First-principles data

r2SCAN run on C54 TiSi2 (Fddd), Cd on Ti's site (remark: not checked against measurements) finished: trace of the relaxation volume tensor = 9.0 Å3, strain derivative of the formation energy under tensile biaxial strain in the (001) plane = -113 meV/%, dE_f/dε (uniaxial stress ∥ [100], tensile ε > 0) = -18 meV/%
optB86b-vdW on r2SCAN geometries run on WC (P-6m2), Ru migration by the vacancy mechanism, on W's site, paired with a vacancy of W (remark: not checked against measurements; activation energies built on it missed their lab check) finished: migration barrier within the (001) plane = 4.17 eV, E_m (3D), upper bound = 4.19 eV, highest transition-state energy among the impurity hops, referenced to the ground-state impurity–vacancy complex = 4.17 eV
HISS run on near-interface trivalent silicon (two N back bonds, one O back bond), Si₂N₂O on Si(001), 3.5 Å into the amorphous Si2N2O from interface 1, total charge 0, reaction: Si• + HCl → Si-Cl + H (remark: one path at one site in one model; an end point may not be fully relaxed; the path dips below its start; not checked against measurements) finished: ΔE_IS vs. DB⁰ + HCl(g) = 1.16 eV
PBEsol (partly with r2SCAN force constants) + T-matrix and Boltzmann transport run on AlN, substitutional oxygen impurity at the nitrogen site (O(N)), defects of charge +1 at 1×10²⁰ cm⁻³, no scattering by free electrons or holes, mean over crystal directions (remark: the same calculation in r2SCAN missed its lab check on dopants that give free carriers; the defect's scattering is probably a little low) finished: lattice thermal conductivity κ_L at 300 K for a boundary mean free path of 20 nm = 33.0 W m⁻¹ K⁻¹, lattice thermal conductivity κ_L at 300 K for a boundary mean free path of 100 nm = 85.4 W m⁻¹ K⁻¹, lattice thermal conductivity κ_L at 300 K for a boundary mean free path of 1000 nm = 180 W m⁻¹ K⁻¹
r2SCAN+rVV10 on r2SCAN geometries run on Cu (#225), cleavage through a sheet of Pd on Cu sites in the (111) plane, Pd areal density 4.52 nm⁻², i.e. 1 per 4 in-plane primitive cells, uncharged cell, interlayer spacing 2.06 Å at the cut (remark: the same calculation in r2SCAN missed its lab check) finished: change in relaxed cleavage energy per palladium atom (energy of segregation from the crystal to the cleaved surface, negative means embrittlement) = -0.12 eV, change in relaxed work of separation ΔW_sep/W_sep,0 relative to the pure crystal = -2.3 %
r2SCAN run on amorphous form of InGaZnO₄, In atom (bonded to 6 O; to 5 O without the defect; 3.87 Å from the defect) at an O vacancy (charge +2; the missing O was bonded to 1 In, 2 Ga and 1 Zn; nearest metals In at 2.3 Å, Zn at 2.3 Å, Ga at 2.4 Å, Ga at 2.7 Å and Ga at 2.9 Å) (remark: such values missed their lab check, which had only other elements; a learned potential made the glass; includes a lasting rearrangement of the glass) finished: ¹¹⁵In NQCC (C_Q) = -189 MHz, EFG asymmetry parameter η = 0.10
LC-ωPBE-D3(BJ)/SMD//B3LYP-D4 run on Ge–O scission in Ge(OH)₃-OH by H₃PO₄(aq), microsolvated by 3 extra waters, 1 mol/L etchant, associative route (remark: this method missed its lab check) finished: reactant-complex free energy at 25 °C, referenced to the free reactants = 16.7 kJ/mol, Gibbs free energy of the first transition state (Ge-O bond formation and H transfer) relative to the separated reactants at 25 °C = 39.6 kJ/mol, ΔG of the first intermediate (adduct) vs. separated reactants at 25 °C = 34.1 kJ/mol, ΔG(IM2) relative to isolated reactants (adduct, T = 25 °C) = 31.6 kJ/mol, Gibbs energy at 25 °C of the second transition state, where the germanium–oxygen bond breaks, referenced to infinitely separated reactants = 33.1 kJ/mol, relative free energy of the product complex (PC) at 25 °C, with the sum of the isolated reactants set to zero = 15.1 kJ/mol
PBE0-D3(BJ) on r2SCAN+rVV10 geometries run on BPSG with an atomic ratio B:P:Si = 3:2:14 (modeled as Si₂₈B₆P₄O₇₅), one H2 molecule, most stable location in one simulation box, center-to-nearest-atom distance in undisturbed glass: 3.06 Å, shortest contact: H···O 2.73 Å (remark: not checked against measurements; the glass is a bond-switching model) finished: incorporation energy E_inc (free-gas reference, negative means bound) = -0.18 eV
rev-vdW-DF2//r2SCAN+rVV10 run on hydroxylated m-HfO₂(1̄11) with 2.3 terminal and 2.3 bridging OH groups per nm², reaction O-H* + (O)2Hf(C5H5)(NMe2)* → (O)3Hf(C5H5)* + HNMe2 (later ligand exchange; following O-H* + HfCp(NMe2)3 → O-Hf(C5H5)(NMe2)2* + HNMe2 and then O-H* + O-Hf(C5H5)(NMe2)2* → (O)2Hf(C5H5)(NMe2)* + HNMe2; the grafted Hf is bonded to three O of the surface), surface cell area 1.31 nm² (remark: not checked against measurements) finished: reaction energy with products at infinite separation = 1.24 eV, reaction energy ΔE before by-product desorption, products adsorbed = 0.03 eV, E_des (product) = 1.21 eV
PBEsol + Boltzmann transport with a constant mean free path run on YNiAl₄ (#63), DFT-r2SCAN optimised structure, a_0 < c_0 < b_0 (remark: not checked against measurements) finished: three-axis average of the transverse orbital MR at a field-mean free path product of 100 T nm = 2.1 %, three-axis average of the transverse orbital MR at a field-mean free path product of 1000 T nm = 49 %, longitudinal orbital MR (three-axis average, field × mean free path = 100 T nm) = 1.2 %, longitudinal orbital MR (three-axis average, field × mean free path = 1000 T nm) = 21 %
HISS run on a regular C-C bond with added H near the interface of SiO2 on the polar faces of 4H-SiC (model 4), 1.1 Å into the 4H-SiC from interface 1, the Si face, (0001), of 4H-SiC against SiO2 (remark: one site in one model; shallow levels aren't counted; the passivant doesn't stay bonded at the defect; the defect moves or rebonds away from this site) finished: equilibrium charge state for E_F = E_VBM of 4H-SiC = 1 e, stable charge state at the CBM of 4H-SiC = -1 e
rev-vdW-DF2 run on SiH₃Cl/Mo(110), clean surface, molecularly adsorbed at 0.89 per nm² (remark: at best metastable, as a reacted form is lower in r2SCAN+rVV10) finished: min. d(Si–Mo), adsorbate Si to surface Mo = 2.50 Å
r2SCAN run on Al atom occupying an Ta site in amorphous Ta₅₀C₂₅N₂₅, average over sites (remark: not checked against measurements; a learned potential made the glass; only 2 sites gave a value; sites were chosen for an easy hop of the host's atom) finished: dopant–vacancy pair binding energy, adjacent Ta vacancy, positive if attractive = 0.36 eV
r2SCAN + Boltzmann transport run on C54 TiGe2 (Fddd), with a the shortest axis and c the longest (remark: this method missed its lab check) finished: phonon-limited electrical resistivity along a at 673 K = 31.3 micro-ohm cm, b-axis phonon-limited resistivity at 673 K = 37.5 micro-ohm cm, c-axis phonon-limited resistivity at 673 K = 33.1 micro-ohm cm, phonon-limited electrical resistivity at 673 K, averaged over directions = 33.7 micro-ohm cm
LAK run on LuNiGe3 (Cmmm), r2SCAN structure, axes c < a < b finished: mean Fermi velocity v_F = 7.99 ×10⁵ m/s
ωB97M-V//PBE0-D3(BJ) run on the gas-phase reaction La(NiPr2)3 → LaH(NiPr2)2 + iPrN=CMe2 (remark: not checked against measurements; the saddle lies below the separated products) finished: H_TS − H_reactants at 298 K, single step = 86.7 kJ/mol, single-step barrier height in Gibbs free energy at 298 K and 1 bar = 91 kJ/mol, single-step barrier height in Gibbs free energy at 500 K and 1 bar = 91 kJ/mol, single-step barrier height in Gibbs free energy at 700 K and 1 bar = 91 kJ/mol
B3LYP-D4/C-PCM run on Si–O bond scission by HF(aq) at Si(OH)₂-O in the Si(OH)₂O(SiH₂O) ring model of strained SiO₂, microsolvated by 3 extra waters, 1 mol/L etchant, associative route (remark: this method missed its lab check) finished: free energy rise between the two structures that determine the ωB97M-V barrier (25 °C) = 24.7 kJ/mol
r2SCAN run on GaN, substitutional tin impurity at the gallium site complexed with a nitrogen vacancy defect (Sn(Ga)–Vac(N)), defect charge of 0 (remark: such values missed their lab check) finished: initial-state N 1s core-level shift ΔE_B with respect to the perfect crystal for the atom at 3.6 Å from the defect centre = 0.11 eV, initial-state N 1s core-level shift ΔE_B with respect to the perfect crystal for the atom at 3.7 Å from the defect centre = 0.26 eV, initial-state N 1s core-level shift ΔE_B with respect to the perfect crystal for the atom at 3.9 Å from the defect centre = -0.26 eV
transition-state theory on rev-vdW-DF2//r2SCAN+rVV10 run on bare (0001) face of ruthenium, reaction [C2H5S]* + HfCp(NMe2)3 → NMe2* + [C2H5S]Hf(C5H5)(NMe2)2 (HfCp(NMe2)3 = (cyclopentadienyl)tris(dimethylamido)hafnium) at a full inhibitor layer of diethyl sulfide (bound by Et2S → C2H5S* + C2H5*; 2.5 per nm²), 1.57 nm² supercell, gas pressure 10 Pa (remark: not checked against measurements; with estimated vibrations) finished: log₁₀ of the net reaction rate per surface site (s⁻¹) at 150 °C, side reactions ignored = -33.7, log₁₀ of the net reaction rate per surface site (s⁻¹) at 250 °C, side reactions ignored = -28.6, log₁₀ of the net reaction rate per surface site (s⁻¹) at 350 °C, side reactions ignored = -25.1
ωB97M-V//ωB97X-D3(BJ) run on H atom loss from gaseous WH₂F₄ to form WHF₄ (remark: not checked against measurements) finished: dissociation energy at 0 K = 2.01 eV
RPBE at r2SCAN's lattice run on β-Si₃N₄ (#176), substitutional carbon impurity at the silicon site complexed with a substitutional oxygen impurity at the nitrogen site (C(Si)–O(N)), charge +1, Cs symmetry, local vibrational mode: the highest of 3, mainly a stretch of N-C finished: wave number within the harmonic approximation = 1284 1/cm
r2SCAN+rVV10 run on Sc-doped antipolar orthorhombic Pbca Hf₀.₅Zr₀.₅O₂ with 6.25% Sc on the cation sites and 1.56% charge-compensating O vacancies on the O sites, in-plane lattice fixed to the polar phase's (001) plane at -1% biaxial strain, most stable orientation of this phase, one Hf₁₅Zr₁₅Sc₂O₆₃ special quasirandom structure finished: average Bader charge of Sc = 2.11 e, average Bader charge of Hf = 2.73 e, average Bader charge of Zr = 2.69 e, average Bader charge of O = -1.35 e
HSE06 ΔSCF on r2SCAN+rVV10 geometries run on α-cristobalite SiO₂(101) surface with 4.9 single silanol groups per nm², Hf atom (in C2H7HfO3Zn; bonded to 3 O, and to 2 O of the surface) of the adsorbed product of the step Hf-O-H* + ZnEt2 → Hf-O-ZnEt* + C2H6 (earlier: HfCl4 binds at O-H and loses Cl as HCl, then H2O replaces the grafted group's Cl with OH, releasing HCl (three times)), surface concentration Γ = 0.61 nm⁻² (remark: not checked against measurements; the product may have lower forms; less sure for a transition metal in a compound) finished: XPS chemical shift of Hf 4f7/2 vs. Hf bonded to 4 Cl in HfCl₄(g) = -1.65 eV
HSE06 run on beta-SiC, tungsten interstitial (Wᵢ) (remark: a lower state may be missing; spin-orbit coupling matters here, and is left out; less sure for a partly filled d or f shell; a charge may not be stable; this method missed its lab check) finished: trap level E_t − E_v (4+/3+) = 0.30 eV, trap depth E_c − E_t (4+/3+) = 1.93 eV